DFT results

aluminum-doped tetragonal Hf0.5Zr0.5O2 (space group P42/nmc) with Al on 6.25% of its cation sites and compensating vacancies on 1.56% of its O sites, lattice-matched to the polar phase's (111) plane under +1% biaxial strain, own minimum-energy orientation, cation disorder from a single Hf15Zr15Al2O63 SQS
functional: r2SCAN+rVV10
remark: this method missed its lab check; the tetragonal cell is distorted, and is tetragonal only on average
energy relative to the polar orthorhombic Pca2_1 film: 15.3 meV per formula unit

O-vacancy defect in an a-Ga-Zn-O film composition of Ga:Zn = 1:5 (atomic), 150-atom model no. 1
functional: DD-PBE0
remark: a learned potential made the glass; not checked against measurements
macroscopic migration barrier, highest saddle on the easiest long-range path minus deepest-site energy, q = +2: 1.41 eV